## A15 Ta3Au, +3% biaxial strain in the (110) plane
WC results
density of states within about 0.2 eV of the Fermi level: 1.332 states/eV per atom

## GeSiP2 (Cm), +4.5% biaxial strain in the (010) plane
SCAN results
density of states within about 0.2 eV of the Fermi level: 0.199 states/eV per atom
mean Fermi velocity: 12.45 10⁵ m/s

## Ni4GeSi3 (R3), -0.5% biaxial strain in the (11-20) plane
RPBE results
density of states within about 0.2 eV of the Fermi level: 0.376 states/eV per atom
energy relative to the unstrained cell: 0.491 meV/atom
mean in-plane stress, positive in tension: -1.236 GPa

## PtAgCu2 (R3m)
PBE results
density of states within about 0.2 eV of the Fermi level: 0.342 states/eV per atom
mean Fermi velocity: 8.753 10⁵ m/s

## Cd4SnS3Te2 (I4mm, no. 107), on the lattice of Pb4SnS3Te2
LDA results
density of states within about 0.2 eV of the Fermi level: 0.186 states/eV per atom

## CoAuSi2 (Pmn21, no. 31), -2.4% uniaxial strain along [100]
PBEsol results
density of states within about 0.2 eV of the Fermi level: 0.376 states/eV per atom

## Pt3SSe5 (P3m1, no. 156), -1.5% uniaxial strain along [11-20]
LDA results
density of states within about 0.2 eV of the Fermi level: 0.235 states/eV per atom

## V2O5 (vanadia) (Cmmm, no. 65), on the lattice of Ta2O5
PBEsol results
density of states within about 0.2 eV of the Fermi level: 0.361 states/eV per atom

## Li4CuAsF3 (P6/mmm, no. 191), at 4.5 GPa
WC results
density of states within about 0.2 eV of the Fermi level: 0.415 states/eV per atom

## La2WTe6 (R-3, no. 148), at 1.5 GPa
PW91 results
density of states within about 0.2 eV of the Fermi level: 0.692 states/eV per atom

## Ag2CoAl (Fm-3m, no. 225)
WC results
density of states within about 0.2 eV of the Fermi level: 1.165 states/eV per atom
mean Fermi velocity: 2.676 10⁵ m/s
spin polarisation near the Fermi level: -68.19 %
largest spin moment on one atom: 1.295 μB

## PdAsSe (Immm)
rev-vdW-DF2 results
density of states within about 0.2 eV of the Fermi level: 0.603 states/eV per atom

## CoNi2Fe (I-4m2, no. 119)
MS2 results
density of states within about 0.2 eV of the Fermi level: 0.714 states/eV per atom
mean Fermi velocity: 3.354 10⁵ m/s
spin polarisation near the Fermi level: -59.63 %
largest spin moment on one atom: 2.814 μB

## NbN (Fm-3m)
WC results
density of states within about 0.2 eV of the Fermi level: 0.481 states/eV per atom

## WMoN2 (P-3m1, no. 164), +1% uniaxial strain along [0001]
PBE results
density of states within about 0.2 eV of the Fermi level: 0.460 states/eV per atom
mean Fermi velocity: 7.171 10⁵ m/s
energy relative to the unstrained cell: 2.023 meV/atom
uniaxial stress, positive in tension: 6.644 GPa

## Tb3Al (Pm-3m)
rSCAN results
density of states within about 0.2 eV of the Fermi level: 0.786 states/eV per atom
mean Fermi velocity: 2.250 10⁵ m/s
spin polarisation near the Fermi level: 7.24 %
largest spin moment on one atom: 6.093 μB

## Zr3TiN4 (P4/mmm), +1.5% biaxial strain in the (001) plane
PBE results
density of states within about 0.2 eV of the Fermi level: 0.386 states/eV per atom
energy relative to the unstrained cell: 8.731 meV/atom
mean in-plane stress, positive in tension: 7.665 GPa

## CsCl-type MgAg
SCAN results
density of states within about 0.2 eV of the Fermi level: 0.263 states/eV per atom
mean Fermi velocity: 13.35 10⁵ m/s

## LaPb3 (Pm-3m, no. 221), on the lattice of LaSn3
PBE+SOC results
remark: doubtful
density of states within about 0.2 eV of the Fermi level: 0.641 states/eV per atom
mean Fermi velocity: 4.532 10⁵ m/s

## AuPb2Sn2 (Ccc2, no. 37), +2% biaxial strain in the (001) plane
rev-vdW-DF2 results
density of states within about 0.2 eV of the Fermi level: 0.567 states/eV per atom
energy relative to the unstrained cell: 2.788 meV/atom
mean in-plane stress, positive in tension: 0.737 GPa

## VWCN (R3m, no. 160)
PW91 results
density of states within about 0.2 eV of the Fermi level: 0.450 states/eV per atom
mean Fermi velocity: 4.453 10⁵ m/s

## Zn3P2 (Pn-3m)
r2SCAN results
density of states within about 0.2 eV of the Fermi level: 0.087 states/eV per atom

## Cr2SbTe (P-6m2, no. 187), -1.2% biaxial strain in the (0001) plane
LDA results
density of states within about 0.2 eV of the Fermi level: 0.608 states/eV per atom
mean Fermi velocity: 3.349 10⁵ m/s
spin polarisation near the Fermi level: 31.16 %
largest spin moment on one atom: 3.150 μB

## AuGaO2 (P4mm)
r2SCAN+D3(BJ) results
remark: doubtful
density of states within about 0.2 eV of the Fermi level: 0.268 states/eV per atom

## In2PSb (R3m), +1.5% uniaxial strain along [0001], other dimensions held
vdW-DF-cx results
density of states within about 0.2 eV of the Fermi level: 0.053 states/eV per atom
energy relative to the unstrained cell: 1.982 meV/atom
uniaxial stress, positive in tension: 1.354 GPa

## Sc2CO (P-6m2, no. 187)
r2SCAN results
density of states within about 0.2 eV of the Fermi level: 0.029 states/eV per atom

## Fe2OS (R3m)
PBE results
remark: doubtful
density of states within about 0.2 eV of the Fermi level: 0.541 states/eV per atom

## ZrVAl6 (P4/mmm, no. 123)
PBEsol results
density of states within about 0.2 eV of the Fermi level: 0.633 states/eV per atom
spin polarisation near the Fermi level: 31.55 %
largest spin moment on one atom: 1.301 μB

## CoNiCu (I4mm, no. 107)
PBE results
density of states within about 0.2 eV of the Fermi level: 0.858 states/eV per atom
mean Fermi velocity: 3.284 10⁵ m/s
spin polarisation near the Fermi level: -63.07 %
largest spin moment on one atom: 1.644 μB

## W2CrN3 (P-6m2, no. 187), on the lattice of W2MoN3
r2SCAN results
density of states within about 0.2 eV of the Fermi level: 0.418 states/eV per atom
spin polarisation near the Fermi level: 6.30 %
largest spin moment on one atom: 3.478 μB

## ScTaPb2Ge2 (C2, no. 5), +4.5% biaxial strain in the (100) plane
MS2 results
density of states within about 0.2 eV of the Fermi level: 0.476 states/eV per atom

## cubic antiperovskite Ni3ZnN
LDA results
density of states within about 0.2 eV of the Fermi level: 0.610 states/eV per atom